Ba$_{3}$CaFe$_{2}$O$_{9}$ in P$\bar{3}$m1
functional: r²SCAN
remark: not the ground state
CBM effective mass: 0.59 m_0

Ga$_{2}$AlSbAs$_{2}$ in C222
functional: r²SCAN
ρ$_{calc}$: 5.978 g/cc
average nearest-neighbor distance: 2.633 Å
cell parameter a: 7.274 Å
b: 21.91 Å
cell parameter along the c axis: 3.054 Å
mean Sb–neighbor distance (6 nearest neighbors): 2.900 Å

AlSe in P63/mmc
functional: r²SCAN
theoretical bandgap energy: 0.00 eV

B19 TiPt in Pmma, -2% biaxial strain in the (001) plane
functional: rev-vdW-DF2
theoretical bandgap energy: 0.00 eV

W$_{3}$Zn$_{2}$CdMg$_{6}$ in Fmmm
functional: r²SCAN
remark: without LO-TO splitting
maximum zone-center phonon frequency (no LO-TO splitting): 347 cm-1

CaIn2Ge2 in P-3m1
functional: optB88-vdW
density of states N(E) averaged over approximately E$_{F}$ ± 0.2 eV: 0.156 states/eV per atom

body-centered tetragonal In
functional: HSE03
theoretical bandgap energy: 0.00 eV
measured: band gap 0 eV (a metal, no gap)

Y$_{2}$AsPSe$_{8}$ in C2
functional: r2SCAN+D3(BJ)
remark: doubtful
static ε$_{r}$: 19.8